Relaxed structures from a DFT study of a Si vacancy near the interface of SiO2 on relaxed Si0.75Ge0.25(001)

They can include metastable forms and reference structures, such as a clean host or a free molecule. Learned potentials proposed many of the starting structures, and made any amorphous part.

A periodic cell (Ge24H4O72Si111, charge +4), relaxed in r2SCAN:
211
Lattice="10.9898 0 0 0 10.9898 0 0.0872 0.6446 30.3031" pbc="T T T"
H 2.741 8.363 0.035
O 10.645 5.281 0.155
O 10.887 0.388 0.353
O 5.278 9.103 0.435
O 3.496 10.928 0.413
Ge 6.581 1.185 0.509
Ge 1.723 7.326 0.481
Si 4.672 4.684 0.658
Si 6.577 6.23 0.682
Si 9.838 10.182 0.747
Si 0.934 1.56 0.797
Si 9.518 4.354 0.828
Si 5.773 8.223 1.721
Si 2.731 0.393 1.806
Si 2.859 5.699 1.846
Si 5.579 2.898 1.918
Si 0.103 8.485 1.894
Si 8.174 0.208 2.035
Si 10.81 2.99 2.227
Si 8.212 5.647 2.265
Si 1.453 4.351 3.249
Si 4.189 7.093 3.201
Si 1.499 9.829 3.211
Si 4.128 1.626 3.255
Si 9.689 7.144 3.293
Si 6.941 9.653 3.263
Si 6.912 4.15 3.437
Si 9.499 1.546 3.456
Ge 5.486 0.109 4.589
Si 2.852 8.461 4.62
Ge 0.053 0.143 4.671
Si 2.784 2.972 4.677
Ge 0.052 5.708 4.674
Ge 5.486 5.667 4.672
Si 8.321 8.441 4.738
Si 8.253 2.914 4.883
Ge 6.851 1.474 6.102
Ge 1.408 1.582 6.082
Si 4.132 4.3 6.089
Si 9.68 4.32 6.096
Ge 6.934 7.019 6.088
Ge 1.467 7.106 6.052
Si 4.149 9.781 6.059
Si 9.676 9.791 6.112
Si 5.53 8.431 7.445
Si 2.8 0.168 7.451
Si 8.284 0.165 7.492
Si 5.502 2.907 7.464
Si 11.001 2.963 7.498
Si 8.322 5.635 7.503
Si 2.798 5.683 7.463
Si 0.051 8.436 7.481
Si 4.13 1.563 8.812
Si 9.565 1.629 8.832
Si 6.963 4.195 8.796
Si 1.445 4.289 8.806
Si 4.174 7.052 8.794
Si 9.647 7.069 8.819
Si 1.428 9.806 8.819
Si 6.928 9.765 8.798
Ge 10.993 0.232 10.219
Si 2.812 2.952 10.192
Ge 5.573 5.611 10.184
Ge 0.031 5.65 10.177
Si 2.824 8.431 10.195
Si 8.286 8.44 10.185
Ge 5.548 11.172 10.17
Ge 1.471 1.597 11.618
Si 4.148 4.3 11.582
Ge 1.462 7.036 11.611
Ge 6.918 7.073 11.58
Si 4.183 9.779 11.586
Si 9.645 9.773 11.556
Ge 6.89 1.532 11.696
Si 9.811 4.422 11.804
Si 10.99 8.399 12.903
Si 2.876 11.173 12.95
Si 5.579 3.068 12.974
Si 2.805 5.615 13
Si 8.244 5.671 12.975
Si 5.513 8.424 12.981
Si 8.396 11.172 12.98
Si 0.096 2.933 13.064
Si 1.4 9.783 14.154
Si 4.301 1.557 14.288
Si 9.709 6.976 14.305
Si 4.1 7.052 14.326
Si 6.976 9.75 14.276
Si 9.675 1.604 14.384
Si 6.895 4.416 14.42
Si 1.487 4.297 14.473
Si 2.664 8.422 15.577
Si 8.357 8.382 15.634
Si 2.877 2.817 15.739
Si 8.316 3.039 15.679
Ge 0.1 11.134 15.652
Ge 5.71 11.165 15.677
Ge 5.478 5.826 15.821
Ge 0.081 5.711 15.857
Ge 3.781 10.137 16.72
Si 2.045 0.809 16.85
Si 10.131 9.338 16.866
Si 7.13 1.583 17.028
Si 0.901 7.708 16.991
Si 4.217 4.246 17.1
Ge 9.776 4.132 17.25
Si 6.904 7.27 17.162
H 10.79 3.051 17.637
O 8.389 0.956 17.886
O 7.57 6.116 18.074
O 3.253 5.088 18.153
O 6.342 8.414 18.181
H 3.995 9.744 18.167
Si 5.476 2.616 18.309
O 9.707 9.749 18.395
O 1.858 0.669 18.494
O 1.13 7.613 18.622
O 4.34 1.502 18.694
Si 8.74 5.447 18.972
Si 8.837 10.941 19.083
O 2.227 2.969 19.308
O 0.856 5.131 19.283
Si 2.889 1.52 19.431
Si 2.346 4.545 19.401
O 9.766 6.622 19.427
O 6.129 3.153 19.674
Si 0.377 6.629 19.68
Si 6.456 9.081 19.673
O 7.454 10.345 19.663
O 9.728 0.72 20.194
O 4.988 9.586 20.155
O 8.07 4.772 20.276
Si 6.616 4.234 20.767
O 2.967 4.909 20.826
O 5.521 5.417 20.805
O 7.002 8.014 20.768
O 3.774 7.385 20.859
O 3.103 1.099 20.951
O 0.775 6.932 21.197
Si 4.099 5.897 21.396
Si 4.173 8.864 21.376
Si 10.242 11.301 21.691
O 2.851 9.665 21.807
O 9.91 9.726 21.815
O 0.833 0.48 21.965
Si 2.416 11.2 22.118
O 6.74 3.471 22.164
Si 6.728 8.041 22.381
O 5.249 8.693 22.597
O 9.406 1.127 22.797
Si 0.433 6.652 22.754
O 6.836 6.537 22.937
O 4.032 5.844 23
O 10.926 5.15 23.103
O 10.107 7.494 23.107
Si 9.433 8.936 23.136
O 7.823 8.92 23.161
O 2.979 0.581 23.579
O 1.745 6.994 23.644
Si 6.324 3.103 23.683
O 4.961 2.258 23.764
Si 9.034 1.835 24.202
Si 3.097 6.32 24.236
O 7.47 2.163 24.285
O 9.9 3.169 24.338
Si 10.031 4.755 24.398
Si 7.042 5.876 24.402
O 6.192 4.5 24.501
O 8.599 5.493 24.535
O 9.953 9.598 24.482
Si 3.912 1.385 24.623
O 2.776 5.021 25.128
O 3.899 7.387 25.148
O 2.974 2.412 25.445
O 9.345 0.92 25.491
O 6.508 6.947 25.512
O 10.839 5.152 25.745
O 4.637 11.418 25.73
Si 10.067 10.511 25.765
O 0.659 10.717 26.031
Si 3.135 3.844 26.15
Si 5.132 7.509 26.191
O 5.215 9.043 26.708
O 4.591 4.016 26.842
Si 4.475 10.449 27.02
O 9.403 9.793 27.071
Si 10.57 5.109 27.315
O 2.898 10.24 27.324
O 2.152 3.897 27.417
Si 1.429 10.86 27.433
O 4.869 6.577 27.502
O 9.077 5.646 27.681
O 1.381 1.412 27.88
O 10.701 3.604 27.955
Si 5.123 5.046 27.951
O 0.648 6.134 28.012
O 6.691 4.673 28.124
Si 1.173 2.952 28.241
O 5.048 11.079 28.44
Si 10.035 9.521 28.518
O 0.602 10.001 28.545
Si 7.941 5.416 28.784
O 10.056 7.982 28.988
Si 0.29 6.974 29.336
O 4.42 4.882 29.421
O 7.385 6.794 29.498
H 7.399 2.403 29.613
O 9.217 10.329 29.672
O 1.517 3.072 29.833
O 8.565 4.48 29.993
Si 5.045 11.195 30.054

A periodic cell (Ge24H4O72Si111, net moment 2 μB), relaxed in r2SCAN:
211
Lattice="10.9898 0 0 0 10.9898 0 0.0872 0.6446 30.3031" pbc="T T T"
H 2.72 8.35 0.04
O 10.623 5.257 0.141
O 10.896 0.382 0.297
O 5.274 9.126 0.431
O 3.493 10.953 0.383
Ge 6.587 1.21 0.549
Ge 1.714 7.324 0.547
Si 4.68 4.708 0.701
Si 6.559 6.265 0.72
Si 0.94 1.543 0.827
Si 9.85 10.201 0.778
Si 9.493 4.37 0.898
Si 5.759 8.231 1.724
Si 2.718 0.405 1.797
Si 5.573 2.911 1.945
Si 2.865 5.702 1.887
Si 0.095 8.507 1.924
Si 8.19 0.208 2.051
Si 10.812 2.971 2.194
Si 8.192 5.669 2.264
Si 4.197 7.105 3.237
Si 1.523 9.832 3.24
Si 4.121 1.612 3.27
Si 1.435 4.342 3.265
Si 9.674 7.162 3.323
Si 6.928 9.664 3.273
Si 9.511 1.554 3.485
Si 6.913 4.161 3.471
Ge 5.479 0.108 4.592
Si 2.844 8.46 4.646
Ge 0.048 0.143 4.679
Si 2.774 2.971 4.672
Ge 0.049 5.711 4.663
Ge 5.488 5.651 4.69
Si 8.322 8.459 4.738
Si 8.259 2.909 4.888
Ge 6.842 1.475 6.112
Ge 1.407 1.583 6.094
Si 4.114 4.301 6.104
Si 9.68 4.331 6.105
Ge 6.929 7.04 6.092
Ge 1.449 7.103 6.074
Si 4.144 9.787 6.081
Si 9.668 9.801 6.135
Si 2.798 0.178 7.462
Si 8.282 0.18 7.503
Si 5.494 2.91 7.464
Si 10.989 2.96 7.497
Si 8.309 5.644 7.491
Si 2.781 5.674 7.474
Si 0.034 8.435 7.494
Si 5.531 8.44 7.451
Si 4.143 1.558 8.834
Si 9.496 1.703 8.845
Si 7.019 4.142 8.782
Si 1.417 4.293 8.824
Si 4.175 7.047 8.795
Si 9.642 7.051 8.837
Si 1.412 9.819 8.824
Si 6.914 9.783 8.819
Ge 5.581 0.217 10.211
Ge 10.952 0.266 10.207
Si 2.804 2.95 10.18
Ge 5.597 5.581 10.163
Ge 10.979 5.612 10.207
Si 2.819 8.435 10.205
Si 8.279 8.44 10.175
Ge 7.08 1.692 11.512
Ge 1.451 1.609 11.619
Si 9.639 4.224 11.622
Si 4.162 4.282 11.572
Ge 1.434 7.017 11.578
Ge 6.927 7.048 11.58
Si 4.194 9.795 11.57
Si 9.624 9.787 11.555
Si 5.598 3.005 12.923
Si 8.293 5.634 12.933
Si 10.981 8.398 12.879
Si 2.87 11.175 12.934
Si 8.336 11.184 12.944
Si 0.059 2.973 13.023
Si 2.8 5.608 12.974
Si 5.516 8.418 12.963
Si 1.389 9.781 14.13
Si 4.288 1.591 14.266
Si 9.671 1.591 14.329
Si 4.094 7.046 14.3
Si 9.67 6.979 14.273
Si 6.984 9.75 14.263
Si 1.467 4.273 14.435
Si 6.883 4.405 14.355
Si 8.297 3.018 15.624
Si 2.655 8.417 15.553
Si 8.352 8.381 15.63
Ge 0.092 11.138 15.628
Ge 5.692 11.166 15.643
Si 2.861 2.823 15.729
Ge 0.077 5.724 15.805
Ge 5.479 5.814 15.785
Ge 3.764 10.143 16.692
Si 2.031 0.82 16.829
Si 10.129 9.34 16.842
Si 7.12 1.577 16.994
Si 0.89 7.701 16.962
Si 4.219 4.237 17.075
Si 6.902 7.258 17.131
Ge 9.754 4.14 17.173
H 10.762 3.078 17.63
O 8.362 0.959 17.905
O 7.539 6.129 18.11
H 3.955 9.743 18.143
O 3.276 5.065 18.183
O 6.326 8.402 18.176
Si 5.482 2.624 18.267
O 9.733 9.759 18.396
O 1.856 0.673 18.494
O 1.122 7.597 18.613
O 4.352 1.504 18.686
Si 8.739 5.422 18.926
Si 8.842 10.933 19.064
O 0.867 5.111 19.308
Si 2.906 1.507 19.41
O 2.233 2.955 19.385
Si 2.36 4.531 19.41
O 9.761 6.589 19.437
Si 6.463 9.064 19.65
O 6.107 3.135 19.674
Si 0.372 6.611 19.657
O 7.483 10.31 19.685
O 9.723 0.711 20.203
O 5.009 9.587 20.173
O 8.08 4.744 20.253
Si 6.627 4.214 20.738
O 2.966 4.916 20.849
O 5.535 5.402 20.827
O 6.993 7.988 20.759
O 3.144 1.063 20.934
O 3.793 7.38 20.875
O 0.762 6.926 21.187
Si 4.112 5.887 21.401
Si 4.194 8.861 21.381
Si 10.266 11.304 21.681
O 2.871 9.653 21.838
O 9.949 9.73 21.842
O 0.861 0.485 21.951
Si 2.445 11.199 22.107
O 6.768 3.46 22.151
Si 6.738 8.028 22.365
O 5.265 8.684 22.609
Si 0.444 6.651 22.743
O 9.456 1.139 22.807
O 6.854 6.532 22.941
O 4.051 5.844 23.012
O 10.938 5.157 23.129
O 10.128 7.5 23.125
O 7.834 8.916 23.135
Si 9.443 8.937 23.145
O 2.994 0.6 23.574
O 1.761 6.996 23.628
Si 6.354 3.096 23.665
O 4.994 2.245 23.752
Si 9.066 1.84 24.209
Si 3.108 6.326 24.239
O 7.496 2.15 24.271
O 9.906 3.188 24.355
Si 10.044 4.775 24.432
Si 7.05 5.877 24.408
O 6.22 4.486 24.492
O 8.61 5.511 24.548
O 9.907 9.59 24.511
Si 3.934 1.395 24.624
O 2.781 5.035 25.138
O 3.901 7.403 25.147
O 3.01 2.444 25.428
O 9.379 0.929 25.498
O 6.5 6.949 25.503
O 4.653 11.431 25.732
O 10.838 5.171 25.778
Si 10.073 10.505 25.791
O 0.673 10.678 26.014
Si 3.149 3.863 26.171
Si 5.132 7.521 26.201
O 5.226 9.061 26.692
O 4.601 4.051 26.855
Si 4.492 10.469 27.041
O 9.408 9.812 27.098
O 2.91 10.25 27.301
O 2.153 3.892 27.418
Si 10.571 5.122 27.362
Si 1.435 10.859 27.426
O 4.864 6.594 27.502
O 9.075 5.647 27.708
O 1.373 1.424 27.803
O 10.709 3.602 27.955
Si 5.135 5.069 27.989
O 0.661 6.14 28.035
O 6.703 4.705 28.118
Si 1.178 2.946 28.262
O 5.062 11.096 28.443
O 0.617 10.008 28.534
Si 10.048 9.526 28.554
Si 7.944 5.432 28.838
O 10.078 7.98 28.972
O 4.428 4.909 29.439
Si 0.304 6.971 29.383
O 7.371 6.814 29.51
H 7.388 2.394 29.623
O 9.227 10.329 29.689
O 1.545 3.032 29.827
O 8.557 4.484 30.02
Si 5.056 11.226 30.083

A periodic cell (Ge24H4O72Si111, charge +1, net moment 1 μB), relaxed in r2SCAN:
211
Lattice="10.9898 0 0 0 10.9898 0 0.0872 0.6446 30.3031" pbc="T T T"
H 2.734 8.348 0.039
O 10.635 5.257 0.155
O 10.91 0.374 0.302
O 5.281 9.128 0.432
O 3.506 10.955 0.38
Ge 6.602 1.207 0.537
Ge 1.725 7.321 0.533
Si 4.684 4.705 0.694
Si 6.563 6.264 0.713
Si 0.949 1.541 0.819
Si 9.861 10.193 0.77
Si 9.498 4.365 0.891
Si 5.764 8.231 1.718
Si 2.731 0.405 1.789
Si 5.589 2.91 1.932
Si 2.869 5.701 1.881
Si 0.109 8.499 1.914
Si 8.202 0.206 2.044
Si 10.816 2.964 2.189
Si 8.195 5.664 2.26
Si 4.2 7.104 3.231
Si 1.537 9.824 3.228
Si 4.141 1.611 3.257
Si 1.438 4.337 3.253
Si 9.686 7.151 3.308
Si 6.939 9.665 3.265
Si 9.524 1.544 3.483
Si 6.915 4.162 3.469
Ge 5.494 0.11 4.588
Si 2.79 2.969 4.647
Si 2.853 8.458 4.646
Ge 0.067 0.128 4.671
Ge 0.051 5.701 4.657
Ge 5.485 5.655 4.687
Si 8.333 8.45 4.717
Si 8.267 2.906 4.878
Ge 6.858 1.481 6.11
Ge 1.449 1.563 6.069
Si 4.1 4.308 6.092
Si 9.681 4.319 6.102
Ge 1.453 7.093 6.064
Ge 6.927 7.055 6.079
Si 4.161 9.788 6.075
Si 9.692 9.767 6.115
Si 5.472 2.907 7.44
Si 2.829 0.169 7.472
Si 0.052 2.956 7.458
Si 2.768 5.672 7.484
Si 8.318 5.666 7.472
Si 0.044 8.408 7.503
Si 5.538 8.455 7.462
Si 8.291 11.127 7.467
Si 9.705 1.509 8.725
Si 6.859 4.308 8.706
Si 4.165 1.572 8.85
Si 1.408 4.278 8.842
Si 4.15 7.075 8.784
Si 1.452 9.779 8.812
Si 6.939 9.794 8.835
Si 9.637 7.031 8.855
Ge 5.701 0.329 10.224
Si 2.809 2.948 10.193
Ge 10.865 5.488 10.229
Ge 5.535 5.647 10.184
Si 2.823 8.428 10.219
Si 8.286 8.435 10.189
Ge 0.042 11.181 10.223
Ge 1.463 1.602 11.631
Ge 7.287 1.916 11.601
Si 4.154 4.29 11.587
Ge 1.381 6.959 11.571
Ge 6.92 7.061 11.595
Si 4.247 9.844 11.561
Si 9.637 9.777 11.567
Si 9.402 4.005 11.656
Si 10.981 8.377 12.888
Si 2.888 11.173 12.941
Si 11.013 2.929 13.028
Si 5.612 3.056 12.958
Si 2.782 5.604 12.982
Si 8.248 5.612 12.954
Si 5.515 8.438 12.97
Si 8.385 11.208 12.963
Si 1.4 9.768 14.128
Si 4.309 1.587 14.264
Si 9.671 6.951 14.269
Si 4.082 7.056 14.296
Si 6.988 9.774 14.251
Si 9.691 1.57 14.394
Si 1.44 4.267 14.422
Si 6.86 4.434 14.422
Si 8.298 3.026 15.649
Si 2.655 8.415 15.563
Si 8.35 8.378 15.606
Si 2.855 2.816 15.709
Ge 0.112 11.108 15.651
Ge 5.705 11.173 15.652
Ge 0.069 5.707 15.816
Ge 5.448 5.842 15.815
Ge 3.781 10.135 16.694
Si 2.05 0.806 16.833
Si 10.125 9.316 16.848
Si 7.121 1.583 17.012
Si 0.891 7.685 16.97
Si 4.191 4.241 17.072
Si 6.895 7.28 17.132
Ge 9.755 4.135 17.203
H 10.761 3.067 17.648
O 8.366 0.956 17.906
O 7.55 6.14 18.082
H 3.982 9.741 18.144
O 3.24 5.056 18.174
O 6.342 8.426 18.177
Si 5.469 2.631 18.268
O 9.706 9.741 18.389
O 1.865 0.663 18.491
O 1.128 7.58 18.615
O 4.344 1.51 18.684
Si 8.732 5.44 18.932
Si 8.84 10.93 19.072
O 0.845 5.101 19.316
Si 2.901 1.504 19.419
O 2.214 2.946 19.378
Si 2.338 4.522 19.416
O 9.757 6.605 19.433
O 6.091 3.165 19.662
Si 0.368 6.608 19.669
Si 6.463 9.075 19.662
O 7.476 10.328 19.697
O 9.737 0.703 20.195
O 5.002 9.587 20.171
O 8.064 4.766 20.25
Si 6.613 4.232 20.74
O 2.962 4.909 20.843
O 5.524 5.422 20.827
O 6.995 7.994 20.759
O 3.143 1.063 20.939
O 3.773 7.384 20.86
O 0.764 6.919 21.194
Si 4.095 5.896 21.398
Si 4.184 8.857 21.378
Si 10.266 11.303 21.684
O 2.863 9.652 21.833
O 9.945 9.73 21.846
O 0.86 0.486 21.953
O 6.754 3.465 22.141
Si 2.441 11.197 22.113
Si 6.735 8.028 22.368
O 5.256 8.673 22.602
Si 0.427 6.642 22.75
O 9.451 1.148 22.797
O 6.861 6.532 22.939
O 4.031 5.859 23.006
O 10.926 5.144 23.127
O 10.097 7.482 23.101
O 7.825 8.926 23.137
Si 9.435 8.929 23.143
O 2.993 0.591 23.578
O 1.737 6.993 23.642
O 4.993 2.237 23.742
Si 6.345 3.099 23.658
Si 9.063 1.836 24.208
Si 3.093 6.329 24.242
O 7.499 2.17 24.265
O 9.925 3.168 24.384
Si 10.04 4.759 24.435
Si 7.043 5.87 24.406
O 6.194 4.49 24.48
O 9.924 9.558 24.514
Si 3.936 1.391 24.622
O 8.598 5.479 24.55
O 2.78 5.031 25.135
O 3.891 7.403 25.15
O 3.013 2.438 25.428
O 9.35 0.898 25.483
O 6.495 6.943 25.501
O 4.66 11.428 25.728
O 10.837 5.178 25.774
Si 10.067 10.489 25.785
O 0.664 10.686 26.015
Si 3.149 3.859 26.166
Si 5.127 7.517 26.197
O 5.225 9.056 26.693
O 4.601 4.045 26.855
Si 4.493 10.465 27.033
O 9.408 9.795 27.096
O 2.91 10.255 27.297
O 2.153 3.89 27.414
Si 10.572 5.121 27.355
Si 1.433 10.858 27.422
O 4.863 6.592 27.502
O 9.078 5.65 27.706
O 1.369 1.42 27.814
O 10.707 3.603 27.954
Si 5.134 5.067 27.983
O 0.662 6.135 28.037
O 6.702 4.703 28.122
Si 1.177 2.946 28.256
O 5.066 11.093 28.438
Si 10.051 9.518 28.549
O 0.62 9.998 28.531
Si 7.946 5.432 28.831
O 10.079 7.975 28.987
O 4.428 4.907 29.438
Si 0.305 6.965 29.382
O 7.377 6.814 29.511
H 7.414 2.393 29.62
O 9.233 10.325 29.687
O 1.544 3.037 29.824
O 8.561 4.485 30.017
Si 5.064 11.224 30.07

A periodic cell (Ge24H4O72Si111, charge -1, net moment 1 μB), relaxed in r2SCAN:
211
Lattice="10.9898 0 0 0 10.9898 0 0.0872 0.6446 30.3031" pbc="T T T"
H 2.691 8.373 0.08
O 10.607 5.269 0.157
O 10.885 0.406 0.309
O 3.468 10.955 0.429
O 5.268 9.14 0.451
Ge 6.542 1.243 0.59
Ge 1.685 7.355 0.603
Si 4.665 4.734 0.736
Si 6.546 6.287 0.76
Si 9.83 10.235 0.806
Si 0.926 1.566 0.852
Si 9.477 4.401 0.941
Si 2.692 0.43 1.844
Si 5.746 8.255 1.759
Si 2.843 5.721 1.92
Si 5.529 2.936 2.004
Si 0.063 8.547 1.975
Si 8.168 0.248 2.073
Si 10.793 2.99 2.22
Si 8.182 5.707 2.31
Si 4.073 1.638 3.34
Si 1.409 4.36 3.302
Si 4.179 7.131 3.257
Si 6.914 9.703 3.303
Si 1.484 9.877 3.3
Si 9.647 7.215 3.393
Si 9.492 1.58 3.522
Si 6.907 4.178 3.506
Ge 5.475 0.143 4.635
Ge 0.024 5.727 4.699
Ge 5.474 5.673 4.698
Si 2.825 8.489 4.662
Ge 10.995 0.182 4.76
Si 2.689 2.98 4.754
Si 8.312 8.556 4.811
Si 8.25 2.93 4.938
Si 4.086 4.322 6.102
Ge 1.426 7.135 6.084
Ge 6.908 7.093 6.079
Si 4.119 9.821 6.096
Ge 6.862 1.478 6.188
Si 9.678 4.341 6.169
Ge 1.262 1.647 6.252
Si 9.604 9.934 6.285
Si 5.468 2.94 7.441
Si 8.285 5.71 7.45
Si 5.508 8.458 7.447
Si 2.766 0.202 7.473
Si 2.777 5.705 7.463
Si 11.008 8.473 7.498
Si 8.295 0.369 7.775
Si 10.804 2.994 7.759
Si 7.043 4.162 8.719
Si 4.147 1.562 8.824
Si 1.432 4.319 8.803
Si 4.206 7.024 8.784
Si 9.65 7.059 8.825
Si 1.459 9.774 8.834
Si 6.91 9.779 8.797
Si 8.713 2.59 9.581
Ge 5.616 5.565 10.126
Si 2.81 2.951 10.157
Ge 0.038 5.645 10.188
Si 2.861 8.388 10.188
Si 8.278 8.43 10.154
Ge 0.049 11.153 10.204
Ge 5.55 11.153 10.19
Ge 7.155 1.587 11.379
Si 9.668 4.085 11.384
Si 4.205 4.244 11.539
Si 9.658 9.736 11.536
Ge 1.492 1.568 11.591
Ge 1.478 7.001 11.576
Ge 6.959 7.004 11.552
Si 4.208 9.746 11.566
Si 5.675 2.934 12.826
Si 8.35 5.52 12.807
Si 0.068 2.936 12.938
Si 2.839 5.563 12.947
Si 5.549 8.37 12.943
Si 11.008 8.353 12.872
Si 2.898 11.131 12.926
Si 8.358 11.13 12.903
Si 1.407 9.745 14.118
Si 4.351 1.551 14.212
Si 9.692 6.881 14.208
Si 7.02 9.701 14.236
Si 9.699 1.551 14.272
Si 6.933 4.346 14.275
Si 4.123 7.004 14.274
Si 1.479 4.221 14.373
Si 2.685 8.374 15.532
Si 8.329 2.971 15.575
Si 8.387 8.306 15.577
Ge 0.111 11.111 15.607
Ge 5.732 11.124 15.618
Si 2.893 2.778 15.662
Ge 5.528 5.759 15.726
Ge 0.109 5.673 15.769
Ge 3.795 10.104 16.661
Si 2.062 0.782 16.794
Si 10.155 9.294 16.797
Si 0.916 7.656 16.933
Si 7.157 1.545 16.965
Si 4.244 4.193 17.01
Ge 9.781 4.089 17.133
Si 6.935 7.208 17.093
H 10.776 3.026 17.614
O 8.395 0.939 17.896
O 3.319 5.037 18.131
O 7.56 6.083 18.088
H 3.982 9.709 18.115
Si 5.505 2.596 18.22
O 6.36 8.352 18.151
O 9.743 9.711 18.355
O 1.896 0.645 18.469
O 1.135 7.555 18.594
O 4.4 1.453 18.654
Si 8.76 5.364 18.89
Si 8.871 10.892 19.033
O 2.296 2.928 19.346
O 0.908 5.065 19.273
Si 2.955 1.474 19.375
Si 2.41 4.504 19.361
O 9.784 6.525 19.416
O 6.073 3.149 19.64
Si 0.394 6.557 19.63
Si 6.492 9.024 19.618
O 7.512 10.27 19.659
O 5.039 9.555 20.144
O 9.753 0.66 20.183
O 8.093 4.697 20.224
Si 6.626 4.206 20.705
O 7.019 7.962 20.744
O 3.008 4.897 20.804
O 5.566 5.423 20.82
O 3.189 1.052 20.91
O 3.794 7.374 20.868
O 0.772 6.855 21.171
Si 4.128 5.88 21.381
Si 4.219 8.851 21.359
Si 10.303 11.301 21.669
O 2.906 9.655 21.826
O 0.899 0.495 21.923
O 10.003 9.732 21.881
O 6.743 3.452 22.122
Si 2.481 11.203 22.088
Si 6.763 8.019 22.348
O 5.29 8.674 22.588
Si 0.446 6.611 22.73
O 9.504 1.168 22.782
O 6.878 6.533 22.948
O 4.05 5.827 22.993
O 10.126 7.468 23.088
O 7.856 8.919 23.11
O 10.938 5.128 23.156
Si 9.465 8.914 23.152
O 3.011 0.604 23.564
Si 6.356 3.097 23.642
O 1.761 6.972 23.613
O 5.007 2.235 23.759
Si 9.083 1.835 24.194
O 7.517 2.162 24.228
Si 3.115 6.314 24.225
O 9.928 3.171 24.421
Si 7.052 5.873 24.415
O 6.217 4.484 24.477
Si 10.05 4.764 24.469
Si 3.942 1.393 24.631
O 8.608 5.491 24.565
O 9.916 9.508 24.552
O 2.798 5.031 25.139
O 3.906 7.401 25.124
O 3.02 2.446 25.433
O 9.341 0.876 25.457
O 6.494 6.944 25.508
O 4.651 11.429 25.746
O 10.832 5.193 25.81
Si 10.056 10.475 25.8
O 0.651 10.689 26.022
Si 3.154 3.863 26.185
Si 5.121 7.52 26.2
O 5.204 9.06 26.698
O 4.6 4.048 26.882
O 9.391 9.817 27.122
Si 4.475 10.471 27.061
O 2.888 10.259 27.294
O 2.143 3.899 27.418
Si 10.565 5.148 27.399
Si 1.416 10.874 27.434
O 4.841 6.593 27.495
O 9.068 5.667 27.743
O 1.359 1.441 27.801
O 10.704 3.624 27.979
Si 5.129 5.079 28.014
O 6.701 4.733 28.132
O 0.656 6.167 28.066
Si 1.172 2.96 28.28
O 0.602 10.026 28.543
O 5.026 11.097 28.469
Si 10.033 9.545 28.583
Si 7.933 5.459 28.876
O 10.065 7.999 28.997
Si 0.294 6.997 29.422
O 4.428 4.931 29.464
O 7.351 6.838 29.54
H 7.312 2.448 29.656
O 9.216 10.357 29.708
O 1.546 3.039 29.84
O 8.536 4.513 30.061
Si 5.029 11.24 30.118
